Calculated properties

Q: What does HSE06 hybrid DFT give for Hg2TaNbO6 (P1)?
A: The theoretical Eg (direct) is 4.17 eV, the theoretical fundamental gap including spin–orbit effects is 3.77 eV, the D_calc is 7.06 g cm⁻³ and the energy relative to the most stable decomposition products is 10 meV/atom.

Q: What does HSE06 hybrid DFT give for LiInSb4 (F222)?
A: The theoretical Eg (direct) is 1.33 eV.